Simulation summary

Compound	Space group	System	Functional	Remark	Result
InP	F-43m	Ni on In's site at the P core of the perfect 60° dislocation, Burgers vector 1/2⟨110⟩, line along ⟨110⟩, glide plane (111), core structure: glide set, with a 5/7 ring and a single period, one defect per 16.7 Å of line	dielectric-dependent r2SCAN hybrid on r2SCAN geometries	the same calculation in r2SCAN missed its lab check in Si; includes the potential of a charged line, which depends on the cell	binding energy to the dislocation (positive if they attract, Fermi level 63% of the way up the gap, charge +1 at the core and -1 in the bulk) 0.70 eV
clean Co(0001)	-	C atom (bonded to H and 2 C, and to Co of the surface; one of 2 alike) of intact adsorbed RuCp2, adsorbed at a surface density of 1.19 × 10¹⁴ per cm²	RPBE ΔSCF on r2SCAN+rVV10 geometries	its lab check passed, but had no case like this; partly dissociated, with a bond stretched by over 18%; at best metastable, as a reacted form is lower	core-level C 1s binding energy (from the Fermi level, calibrated to one measured line) 283.87 eV
gas-phase ion-pair formation e⁻ + Pt(vtms)(CO)2 → Pt(vtms)(CO)⁻ + CO⁺ + e⁻	-	vtms: vinyltrimethylsilane	r2SCAN-D4//ωB97X-D3(BJ)	not checked against measurements	thermochemical threshold energy at 0 K 14.33 eV
amorphous InGaZnO_x (In/Ga/Zn molar ratio 1/1/2)	-	In atom (bonded to 6 O; 3.15 Å from the defect) at an O vacancy holding two H (charge 0; as two H on metals; the missing O was bonded to 1 Ga and 2 Zn; nearest metals Ga at 1.9 Å, Zn at 1.9 Å, Zn at 2.1 Å, Zn at 3.1 Å and Ga at 3.3 Å)	DFT-r2SCAN	such values missed their lab check, which had only other elements; a learned potential made the glass; the sign means little, as η is near 1	quadrupole coupling C_Q of ¹¹⁵In 136 MHz; field-gradient asymmetry η 0.94
amorphous indium-zinc oxide (1:3 In:Zn)	-	O atom (bonded to 1 In and 3 Zn; 3.21 Å from the defect) at an O vacancy holding one H (charge -1; as H on metal; the missing O was bonded to 1 In and 3 Zn; nearest metals Zn at 1.9 Å, Zn at 2.1 Å, Zn at 2.1 Å, In at 2.2 Å and Zn at 3.1 Å)	LAK on r2SCAN geometries	such values missed their lab check; a learned potential made the glass; it may ionize in a larger cell; metals trap two of the electrons, and in HSE06 such forms are almost never as stable as charge +1	quadrupole coupling C_Q of ¹⁷O 2.84 MHz
reaction Al(CH3)3* → Al(CH3)2* + CH3* on Al-terminated RuAl(100) precovered with 1.9 dmbd per nm²	-	1.61 nm² cell, dmbd: 2,3-dimethylbutadiene	optB88-vdW//rev-vdW-DF2	the same calculation in rev-vdW-DF2 missed its lab check on clean surfaces' barriers	activation barrier from the adsorbed reactant 1.11 eV; energy of the transition state relative to the gas-phase reactant -0.08 eV
β-Si3N4(0001) with 6.0 NH2 and 6.0 NH per nm²	-	band of the symmetric N-H stretch of weakly hydrogen-bonded NH2 bonded to Si (one mode per cell) at the reacting site after the step N-H* + Ru(EtCp)(dmpd) → N-Ru(EtCp)* + Hdmpd (dmpd = 2,4-dimethylpentadienyl), 1.5 nm² cell	DFT-PBEsol	such values missed their lab check in r2SCAN+rVV10; the product may have lower forms	harmonic wavenumber 3337 cm-1
monoclinic GaAl₇N₈	#8	boron substituting for aluminum (B(Al)), ordered compound, not a random alloy, Wyckoff site 4b, 4 × N at d_avg = 1.89 Å	DD-RSH-CAM	-	zero phonon line (electron capture at charge +1) 4.67 eV; relaxation energy (electron capture at charge +1) 1.30 eV; mean phonon energy (electron capture at charge +1) 63 meV; lower bound on the Huang Rhys factor (electron capture at charge +1) 20.6; classical barrier to nonradiative capture (electron capture at charge +1) 2.19 eV; emission peak if radiative (electron capture at charge +1) 3.37 eV